Computed values

* CuCoF4 in Cmmm: r2SCAN+U percent change in lattice parameter a per 1% change in volume 0.41, relative change in lattice constant b (%) for a volume expansion of 1% 0.36, linear strain along c (%) per 1% increase in volume 0.24
* AgCuGeSe3 in Cc, holes: r2SCAN + spin-orbit coupling (remark: The undoped crystal's own electrons and holes change the coefficient by 10 μV/K or more up to 10¹⁹ per cm³ at 300 K, up to 10²⁰ at 600 K and up to 10²⁰ at 900 K, and the second set's often at heavier doping and lower temperature too. Those values, of which some even have their sign reversed, hang on the gap, and on giving electrons and holes the same relaxation time. r2SCAN usually makes a gap too narrow. HSE06 gives these bands a gap of 0.41 eV) Seebeck coefficient (1e+18 cm⁻³ doping, 900 K) -53 μV/K, Seebeck coefficient (1e+19 cm⁻³ doping, 900 K) -33 μV/K, Seebeck coefficient (1e+20 cm⁻³ doping, 900 K) 137 μV/K, Seebeck coefficient (1e+21 cm⁻³ doping, 900 K) 138 μV/K
* Ba2MnGe2O7 in P-421m, at 300 K: r2SCAN+U a-axis lattice thermal conductivity of a single 100 nm grain 1.4 W m-1 K-1, b-axis lattice thermal conductivity of a single 100 nm grain 1.4 W m-1 K-1, κL along c in a single 100 nm grain 1.2 W m-1 K-1
* Al8C3N4 in R-3m, holes: r2SCAN + spin-orbit coupling (remark: The undoped crystal's own electrons and holes change the coefficient by 10 μV/K or more up to 10²¹ per cm³ at 300 K, up to 10²¹ at 600 K and up to 10²¹ at 900 K, and the second set's often at heavier doping and lower temperature too. Those values, of which some even have their sign reversed, hang on the overlap, and on giving electrons and holes the same relaxation time. r2SCAN can close a real gap. HSE06 gives these bands no gap) Seebeck coefficient (1e+18 cm⁻³ doping, 600 K) -1 μV/K, Seebeck coefficient (1e+19 cm⁻³ doping, 600 K) -1 μV/K, Seebeck coefficient (1e+20 cm⁻³ doping, 600 K) -1 μV/K, Seebeck coefficient (1e+21 cm⁻³ doping, 600 K) -2 μV/K